Relaxed structures from a DFT study of C2H6 adsorbed on bare monoclinic HfO2(001)

They can include metastable forms and reference structures, such as a clean host or a free molecule. Learned potentials proposed many of the starting structures, and made any amorphous part.

A slab (C2H6Hf32O64), relaxed in r2SCAN+rVV10 with the first 24 atoms held:
104
Lattice="10.179 0 0 0 10.3684 0 0 0 31" pbc="T T F"
O 4.043 3.686 5
O 9.132 3.686 5
O 4.043 8.87 5
O 9.132 8.87 5
O 1.29 1.035 5.263
O 6.38 1.035 5.263
O 1.29 6.219 5.263
O 6.38 6.219 5.263
Hf 2.806 4.949 5.895
Hf 7.896 4.949 5.895
Hf 2.806 10.133 5.895
Hf 7.896 10.133 5.895
Hf 0.106 2.399 6.099
Hf 5.196 2.399 6.099
Hf 0.106 7.583 6.099
Hf 5.196 7.583 6.099
O 1.55 3.67 6.667
O 6.64 3.67 6.667
O 1.55 8.854 6.667
O 6.64 8.854 6.667
O 3.633 1.3 6.998
O 8.723 1.3 6.998
O 3.633 6.484 6.998
O 8.723 6.484 6.998
O 3.924 3.966 7.595
O 9.014 3.967 7.595
O 3.924 9.151 7.598
O 9.016 9.151 7.591
O 0.875 1.6 7.986
O 5.962 1.602 7.987
O 0.875 6.784 7.984
O 5.964 6.785 7.986
Hf 2.461 2.817 8.474
Hf 7.551 2.817 8.472
Hf 2.46 8.001 8.474
Hf 7.553 8.001 8.47
Hf 4.744 0.241 8.819
Hf 9.835 0.238 8.817
Hf 4.745 5.422 8.816
Hf 9.834 5.425 8.816
O 1.228 4.179 9.292
O 6.317 4.177 9.294
O 1.23 9.364 9.294
O 6.322 9.37 9.284
O 3.194 1.321 9.73
O 8.287 1.324 9.726
O 3.199 6.507 9.724
O 8.287 6.509 9.724
O 3.584 3.859 10.213
O 8.673 3.865 10.211
O 3.587 9.05 10.219
O 8.682 9.052 10.203
O 0.464 1.013 10.648
O 0.469 6.201 10.64
O 5.551 6.187 10.648
O 5.551 1.007 10.654
Hf 7.128 4.948 11.121
Hf 2.043 4.954 11.117
Hf 2.045 10.143 11.122
Hf 7.134 10.135 11.113
Hf 4.316 2.367 11.477
Hf 9.408 2.375 11.466
Hf 4.326 7.557 11.465
Hf 9.417 7.564 11.461
O 0.809 3.602 11.947
O 5.932 8.751 11.924
O 5.905 3.587 11.954
O 0.836 8.772 11.952
O 7.938 1.227 12.346
O 2.854 6.417 12.343
O 7.947 6.414 12.339
O 2.852 1.221 12.357
O 3.147 3.9 12.926
O 8.236 3.893 12.935
O 8.264 9.075 12.914
O 3.167 9.081 12.964
O 0.131 1.531 13.277
O 5.214 1.527 13.295
O 0.143 6.713 13.268
O 5.226 6.713 13.277
Hf 1.579 2.808 13.832
Hf 6.668 2.795 13.839
Hf 1.585 7.985 13.837
Hf 6.707 7.965 13.808
Hf 9.051 0.251 14.039
Hf 3.972 5.427 14.038
Hf 9.071 5.425 14.036
Hf 3.97 0.239 14.092
O 5.581 9.366 14.629
O 0.399 4.169 14.683
O 5.486 4.162 14.677
O 0.389 9.346 14.671
O 7.826 1.52 14.944
O 2.739 1.571 14.934
O 2.726 6.677 14.942
O 7.842 6.685 14.941
H 3.161 9.064 15.745
H 3.942 0.033 16.685
C 3.351 9.481 16.751
H 5.037 8.181 17.096
H 2.375 9.758 17.148
H 3.482 7.5 17.593
C 4.073 8.414 17.55
H 4.254 8.758 18.57

A slab (C2H6Hf32O64), relaxed in r2SCAN+rVV10 with the first 24 atoms held:
104
Lattice="10.179 0 0 0 10.3684 0 0 0 31" pbc="T T F"
O 4.043 3.686 5
O 9.132 3.686 5
O 4.043 8.87 5
O 9.132 8.87 5
O 1.29 1.035 5.263
O 6.38 1.035 5.263
O 1.29 6.219 5.263
O 6.38 6.219 5.263
Hf 2.806 4.949 5.895
Hf 7.896 4.949 5.895
Hf 2.806 10.133 5.895
Hf 7.896 10.133 5.895
Hf 0.106 2.399 6.099
Hf 5.196 2.399 6.099
Hf 0.106 7.583 6.099
Hf 5.196 7.583 6.099
O 1.55 3.67 6.667
O 6.64 3.67 6.667
O 1.55 8.854 6.667
O 6.64 8.854 6.667
O 3.633 1.3 6.998
O 8.723 1.3 6.998
O 3.633 6.484 6.998
O 8.723 6.484 6.998
O 3.924 3.966 7.595
O 9.014 3.967 7.595
O 3.924 9.151 7.598
O 9.016 9.151 7.592
O 0.875 1.6 7.986
O 5.962 1.602 7.987
O 0.875 6.784 7.984
O 5.964 6.785 7.987
Hf 2.461 2.817 8.474
Hf 7.551 2.817 8.472
Hf 2.46 8.001 8.474
Hf 7.553 8.001 8.47
Hf 4.744 0.241 8.819
Hf 9.835 0.238 8.817
Hf 4.745 5.422 8.816
Hf 9.834 5.425 8.816
O 1.228 4.179 9.292
O 6.317 4.177 9.294
O 1.23 9.364 9.294
O 6.322 9.369 9.284
O 3.194 1.321 9.73
O 8.287 1.324 9.726
O 3.199 6.507 9.724
O 8.288 6.509 9.724
O 3.583 3.859 10.213
O 8.673 3.865 10.211
O 3.587 9.05 10.219
O 8.681 9.052 10.203
O 0.465 1.013 10.648
O 0.469 6.201 10.64
O 5.551 6.187 10.648
O 5.551 1.007 10.654
Hf 7.127 4.947 11.121
Hf 2.043 4.954 11.117
Hf 2.045 10.143 11.122
Hf 7.133 10.134 11.113
Hf 4.316 2.367 11.477
Hf 9.408 2.375 11.466
Hf 4.325 7.556 11.465
Hf 9.416 7.563 11.461
O 0.809 3.602 11.947
O 5.932 8.751 11.924
O 5.905 3.587 11.954
O 0.835 8.772 11.951
O 7.938 1.227 12.346
O 2.853 6.417 12.343
O 7.946 6.414 12.339
O 2.851 1.221 12.357
O 3.146 3.9 12.926
O 8.235 3.893 12.935
O 8.264 9.075 12.914
O 3.166 9.081 12.964
O 0.131 1.531 13.276
O 5.214 1.527 13.296
O 0.142 6.713 13.268
O 5.226 6.713 13.277
Hf 1.579 2.808 13.832
Hf 6.668 2.795 13.839
Hf 1.585 7.984 13.836
Hf 6.706 7.966 13.808
Hf 9.052 0.25 14.039
Hf 3.972 5.427 14.038
Hf 9.07 5.425 14.036
Hf 3.968 0.24 14.092
O 5.579 9.366 14.629
O 0.398 4.169 14.683
O 5.486 4.162 14.678
O 0.389 9.345 14.671
O 7.825 1.519 14.944
O 2.738 1.573 14.935
O 2.726 6.676 14.942
O 7.841 6.685 14.941
H 3.156 9.082 15.749
H 3.949 0.041 16.692
C 3.353 9.492 16.758
H 5.036 8.187 17.096
H 2.38 9.774 17.158
C 4.071 8.418 17.55
H 3.479 7.503 17.582
H 4.249 8.752 18.573

A slab (C2H6Hf32O64), relaxed in r2SCAN+rVV10 with the first 24 atoms held:
104
Lattice="10.179 0 0 0 10.3684 0 0 0 31" pbc="T T F"
O 4.043 3.686 5
O 9.132 3.686 5
O 4.043 8.87 5
O 9.132 8.87 5
O 1.29 1.035 5.263
O 6.38 1.035 5.263
O 1.29 6.219 5.263
O 6.38 6.219 5.263
Hf 2.806 4.949 5.895
Hf 7.896 4.949 5.895
Hf 2.806 10.133 5.895
Hf 7.896 10.133 5.895
Hf 0.106 2.399 6.099
Hf 5.196 2.399 6.099
Hf 0.106 7.583 6.099
Hf 5.196 7.583 6.099
O 1.55 3.67 6.667
O 6.64 3.67 6.667
O 1.55 8.854 6.667
O 6.64 8.854 6.667
O 3.633 1.3 6.998
O 8.723 1.3 6.998
O 3.633 6.484 6.998
O 8.723 6.484 6.998
O 3.924 3.966 7.595
O 9.014 3.967 7.594
O 3.924 9.151 7.597
O 9.016 9.151 7.593
O 0.875 1.6 7.986
O 5.962 1.602 7.987
O 0.875 6.784 7.983
O 5.964 6.785 7.986
Hf 2.461 2.817 8.474
Hf 7.551 2.817 8.472
Hf 2.46 8.002 8.473
Hf 7.552 8.002 8.471
Hf 4.744 0.241 8.819
Hf 9.835 0.238 8.817
Hf 4.745 5.422 8.816
Hf 9.833 5.425 8.816
O 1.228 4.18 9.291
O 6.317 4.176 9.294
O 1.23 9.364 9.294
O 6.322 9.369 9.286
O 3.195 1.321 9.73
O 8.288 1.324 9.726
O 3.199 6.507 9.724
O 8.287 6.509 9.724
O 3.584 3.859 10.212
O 8.672 3.865 10.211
O 3.587 9.05 10.217
O 8.681 9.052 10.205
O 0.465 1.013 10.649
O 0.469 6.202 10.639
O 5.551 6.187 10.647
O 5.552 1.008 10.652
Hf 7.127 4.946 11.121
Hf 2.044 4.957 11.115
Hf 2.044 10.14 11.123
Hf 7.133 10.136 11.114
Hf 4.316 2.367 11.476
Hf 9.409 2.376 11.465
Hf 4.327 7.558 11.464
Hf 9.416 7.562 11.462
O 0.808 3.606 11.945
O 5.93 8.754 11.927
O 5.906 3.584 11.954
O 0.834 8.771 11.952
O 7.94 1.228 12.346
O 2.851 6.423 12.343
O 7.947 6.411 12.339
O 2.852 1.22 12.357
O 3.147 3.903 12.921
O 8.236 3.891 12.935
O 8.26 9.076 12.921
O 3.165 9.082 12.96
O 0.136 1.533 13.275
O 5.216 1.523 13.294
O 0.142 6.712 13.269
O 5.229 6.712 13.274
Hf 1.573 2.821 13.83
Hf 6.675 2.785 13.836
Hf 1.598 7.97 13.833
Hf 6.695 7.975 13.815
Hf 9.063 0.244 14.038
Hf 3.982 5.42 14.037
Hf 9.061 5.431 14.036
Hf 3.958 0.247 14.091
O 5.553 9.363 14.635
O 0.389 4.173 14.684
O 5.496 4.156 14.676
O 0.404 9.34 14.669
O 7.832 1.507 14.944
O 2.741 1.596 14.934
O 2.733 6.662 14.941
O 7.835 6.693 14.94
H 2.778 9.396 15.764
H 4.121 10.207 16.67
C 3.245 9.555 16.756
H 3.606 8.571 17.055
H 1.864 0.745 17.298
H 1.323 9.487 17.735
C 2.191 10.143 17.672
H 2.593 10.277 18.677
